Y-for-Al substitution at the (21-30) 180° domain wall of wurtzite-structure AlN, IDB* structure, kink-kink separation 2.5 cells, kink-mediated wall motion using the existing kinks, defect charge state q = 0, areal density 1/(82 Å²) on the wall by PBEsol on r2SCAN+rVV10 geometries (remark: not checked against measurements) → E_b to the domain wall (positive if attractive) 0.088 eV, defect energy offset between the two domains, magnitude 0.000 eV
clean W(110), reaction HfCl4 → HfCl3* + Cl* at a full inhibitor layer of iodoethane (bound by EtI → C2H4* + I* + ½ H2; 2.7 per nm²), less one molecule per cell,, surface cell area 1.48 nm², p = 10 Pa by transition-state theory on r2SCAN+rVV10 (remark: not checked against measurements; a lower path may exist; from a constrained structure, not a true saddle; the inhibitors move aside, over an unknown barrier; the reference layer relaxed to a lower form; the top may be a constrained point on the way into the layer; with estimated vibrations) → log10 of the pre-exponential factor for the reaction from the adsorbed state in s⁻¹ at 250 °C 13.5, log10 of the surface reaction rate constant relative to the adsorbed state, k in s⁻¹, T = 250 °C 0.3
otherwise hydrogen-covered silicon (110) face, band of the twist of SiH2 bonded to two Si (mixed with the rock of SiH3 bonded to Si; one mode per cell) at the reacting site after the step Si2H6(g) → Si2H5* + H* (at two bonded surface atoms (bare Si and bare Si)), cell area 1.3 nm² by rev-vdW-DF2 (remark: the product may have lower forms) → vibrational frequency in the harmonic approximation 681 1/cm
first-order saddle point on the gas-phase protolysis pathway from ZrCl4 + N2H4 to Zr(NH2NH)Cl3 + HCl, singlet reaction channel by ωB97X-D3(BJ) → r(H–Cl) for the bond being formed 1.29 angstrom, Mayer bond order (MBO) of the H–Cl bond being formed 0.92
indium- and lutetium-codoped wurtzite AlN, with 4.17% and 4.17% of cation sites occupied, respectively, zero external stress, random alloy modelled by one Al44In2Lu2N48 SQS by DFT (LDA) → longitudinal acoustic velocity along c (open circuit) 9.66 km s⁻¹
shorted MIM capacitor with a wurtzite AlN(0001) dielectric and Mo(110) electrodes, 8-cation-layer monodomain film, abrupt interfaces, body-centered cubic molybdenum strained to match by TASK on r2SCAN+rVV10 geometries (remark: not checked against measurements) → out-of-plane electric field in the film (negative when opposite to the polarization) 3.9 MV/cm
amorphous In-Ga-Zn-O (In:Ga:Zn = 1:3:6), O atom (bonded to 1 Ga and 2 Zn; 2.96 Å from the defect) at an O vacancy (charge 0; the missing O was bonded to 2 Ga and 2 Zn; nearest metals Ga at 1.4 Å, Ga at 1.6 Å, Zn at 2.1 Å, Zn at 2.5 Å and Zn at 3.3 Å) by LAK on r2SCAN geometries (remark: such values missed their lab check; a learned potential made the glass) → ¹⁷O QCC (C_Q) 4.36 MHz
reaction Ir(Me-amd)* → Ir* + Me-amd* on Ir(111), Me-amd: N,N'-dimethylacetamidinate by r2SCAN+rVV10//rev-vdW-DF2 (remark: this method puts whole depositions too far uphill) → ΔE of reaction with adsorbates at infinite separation 0.22 eV
clean Mo(110), Zr atom (bonded to 4 N) of intact adsorbed Zr(NMe2)4, surface coverage 0.89 nm⁻² by RPBE ΔSCF on r2SCAN+rVV10 geometries (remark: not checked against measurements; less sure for a transition metal in a compound) → core-level Zr 3d5/2 binding-energy shift (relative to Zr bonded to 4 N in gaseous Zr(NMe2)4, after adding the adsorbate-free surface's work function) -0.86 eV
Ti(NH2)Br* + H* → Ti(NH2)* + HBr* step on the (100) surface of TiN with mixed N/Ti termination by RPBE//rev-vdW-DF2 (remark: freeing the products takes more than this barrier; a lower minimum lies just before the saddle; a reactant or product has no intact minimum) → E_a relative to separately adsorbed reactants 2.65 eV
a-InZnO (In:Zn = 1:5), Zn atom (bonded to 5 O at 1.95 to 2.24 Å), pristine structure from quench run 2 by DFT-r2SCAN (remark: such values missed their lab check; a learned potential made the glass) → ⁶⁷Zn NQCC (C_Q) -18.0 MHz, η (EFG) 0.70
the gas-phase dissociative ionization e⁻ + AlH3(SMe2) → AlH3⁺ + Me2S + 2 e⁻ by PBE0-D3(BJ)//ωB97X-D3(BJ) (remark: not checked against measurements) → thermochemical reaction threshold ΔE(0 K) 11.19 eV
free pair of neutral aluminum and strontium atoms, lowest state found, E(AB) − E(A) − E(B) by scalar-relativistic CCSD(T) (remark: not checked against measurements) → two-body interaction energy at 0.6 Å separation 583.2 eV, two-body interaction energy at 0.7 Å separation 350.0 eV, two-body interaction energy at 0.8 Å separation 226.6 eV, two-body interaction energy at 0.9 Å separation 155.2 eV, two-body interaction energy at 1 Å separation 109.3 eV, two-body interaction energy at 1.1 Å separation 76.90 eV
(11-20) 180° domain wall in wurtzite Al0.333Sc0.333Ga0.333N, armchair inversion domain boundary, single random configuration of 240 sites by r2SCAN+rVV10 (remark: not checked against measurements) → domain wall energy per unit area 215 mJ/m², average Peierls-type barrier for one-step motion of a flat domain wall 199 mJ/m²
the aqueous cleavage of the Si-O bond of Si(OH)3-OPO(OH)2 (a cluster model of phosphosilicate glass) by H3PO4, 3 further explicit waters, etchant at 1 mol/L, associative path by PBE0-D3(BJ)/SMD//B3LYP-D4 (remark: this method missed its lab check) → activation free energy at 25 °C (largest rise from the reactants or any earlier minimum) 36.1 kJ/mol, decadic logarithm of the Eyring–Polanyi rate per bond in s⁻¹ at 25 °C with etchant at 1 mol dm⁻³ 6.5
gas-phase reaction BBr3 → BBr2 + Br by optB88-vdW//PBE0-D3(BJ) (remark: not checked against measurements) → 298 K enthalpy of reaction 398.1 kJ/mol